Calculated properties

ScZr3Nb (P-1) by DFT-r2SCAN → interband ε2 (3 eV) 16, interband ε2 (5 eV) 7.8
Ca4Rh2CuZn (P-6m2) by r2SCAN+rVV10 → interband ε2 (3 eV) 6.0, interband ε2 (5 eV) 2.6
LaMgAuZn2 (Imm2) by DFT-r2SCAN → interband ε2 (0.5 eV) 111, interband ε2 (0.75 eV) 44, interband ε2 (1 eV) 31, interband ε2 (1.25 eV) 21, interband ε2 (1.5 eV) 20, interband ε2 (2 eV) 15
LaAuCd2 (Cmcm) by DFT-r2SCAN → interband ε2 (3 eV) 10, interband ε2 (5 eV) 5.8
PtCu6Zn (P4/mmm) by DFT-r2SCAN → interband ε2 (3 eV) 8.1, interband ε2 (5 eV) 5.8
Ca6Au5Sb (Immm) by DFT-r2SCAN → interband ε2 (0.5 eV) 56, interband ε2 (0.75 eV) 30, interband ε2 (1 eV) 23, interband ε2 (1.25 eV) 18, interband ε2 (1.5 eV) 17, interband ε2 (2 eV) 13
Ca3AgZn (P2_1/m) by DFT-r2SCAN → interband ε2 (3 eV) 2.6, interband ε2 (5 eV) 2.9
HfTiIr6 (P4/mmm) by DFT-r2SCAN → interband ε2 (3 eV) 25, interband ε2 (5 eV) 12
CaYCuSi3 (Fmmm) by DFT-r2SCAN → interband ε2 (0.5 eV) 12, interband ε2 (0.75 eV) 12, interband ε2 (1 eV) 18, interband ε2 (1.25 eV) 12, interband ε2 (1.5 eV) 15, interband ε2 (2 eV) 17
RuZn4 (I4/m) by DFT-r2SCAN → interband ε2 (3 eV) 13, interband ε2 (5 eV) 10
HfTe (Pnma) by DFT-r2SCAN → interband ε2 (0.5 eV) 27, interband ε2 (0.75 eV) 30, interband ε2 (1 eV) 20, interband ε2 (1.25 eV) 16, interband ε2 (1.5 eV) 15, interband ε2 (2 eV) 13
NbVNi (Amm2) by DFT-r2SCAN → interband ε2 (0.5 eV) 127, interband ε2 (0.75 eV) 79, interband ε2 (1 eV) 61, interband ε2 (1.25 eV) 46, interband ε2 (1.5 eV) 46, interband ε2 (2 eV) 30